Sr4IrO6 (space group R-3c) by PBEsol+U -> highest polar longitudinal frequency 551 cm-1
Au2P4Sr (space group No. 70), hole carriers by r2SCAN + spin-orbit coupling (remark: The undoped crystal's own electrons and holes change the coefficient by 10 μV/K or more up to 10¹⁸ per cm³ at 300 K, up to 10¹⁹ at 600 K and up to 10²⁰ at 900 K, and the second set's often at heavier doping and lower temperature too. Those values hang on the gap, and on giving electrons and holes the same relaxation time. r2SCAN usually makes a gap too narrow. HSE06 gives these bands a gap of 0.45 eV) -> Seebeck coefficient at 900 K (doping 1e+18 per cm³) 66 μV/K, Seebeck coefficient at 900 K (doping 1e+19 per cm³) 90 μV/K, Seebeck coefficient at 900 K (doping 1e+20 per cm³) 173 μV/K, Seebeck coefficient at 900 K (doping 1e+21 per cm³) 49 μV/K
chalcopyrite ZnSiAs2 (space group I-42d) by r2SCAN + spin-orbit coupling -> undoped carriers of each sign (900 K) 1.4e+16 per cm³
Cr2O8RbSc (space group No. 12), hole carriers by HSE06 + spin-orbit coupling -> Seebeck coefficient at 900 K (doping 1e+18 per cm³) 792 μV/K, Seebeck coefficient at 900 K (doping 1e+19 per cm³) 593 μV/K, Seebeck coefficient at 900 K (doping 1e+20 per cm³) 395 μV/K, Seebeck coefficient at 900 K (doping 1e+21 per cm³) 200 μV/K
CaCrO7P2 (space group No. 2), for T = 600 K by r2SCAN+U -> median speed (heat carriers along the best direction) 2.5 km/s, median lifetime (heat carriers along the best direction) 1.4 ps
MnS14Sn2Y6 (space group No. 143), for T = 600 K by r2SCAN meta-GGA -> cubic forces at classical thermal displacements percent of harmonic 25, four phonon percent of heat carrying phonons scattering 15, tunnelling percent of conductivity 43
AsKZn (space group No. 187) by r2SCAN+rVV10 and r2SCAN -> mean longitudinal polar phonon 23 meV
orthorhombic lithium orthothiostannate by r2SCAN meta-GGA -> rms displacement along one axis at 298 K (Li) 0.182 Å, rms displacement along one axis at 298 K (Sn) 0.108 Å, rms displacement along one axis at 298 K (S) 0.119 Å
Ba5P2O2 (space group Ima2) by r2SCAN+rVV10 -> highest phonon frequency 392 cm-1, highest longitudinal phonon frequency at gamma 392 cm-1, mean phonon frequency 145 cm-1, Debye temperature of the mean phonon frequency 278 K, widest phonon gap 0 cm-1, zero point energy 27.0 meV/atom
rubidium bromate (space group No. 160) by r2SCAN meta-GGA (remark: signs depend on the cell's orientation) -> electrons' part of the Pockels coefficient (r33) -1.32 pm/V, electrons' part of the Pockels coefficient (r51) -0.87 pm/V, electrons' part of the Pockels coefficient (r13) -0.74 pm/V, electrons' part of the Pockels coefficient (r22) 0.33 pm/V
alpha-lithium boron nitride, CB electrons by HSE06 + spin-orbit coupling -> Seebeck coefficient at 600 K (doping 1e+18 per cm³) -637 μV/K, Seebeck coefficient at 600 K (doping 1e+19 per cm³) -439 μV/K, Seebeck coefficient at 600 K (doping 1e+20 per cm³) -246 μV/K, Seebeck coefficient at 600 K (doping 1e+21 per cm³) -87 μV/K
InPO4·2H2O (space group P21/c) by r2SCAN meta-GGA -> rms displacement along one axis at 298 K (In) 0.083 Å, rms displacement along one axis at 298 K (H) 0.173 Å, rms displacement along one axis at 298 K (P) 0.079 Å, rms displacement along one axis at 298 K (O) 0.115 Å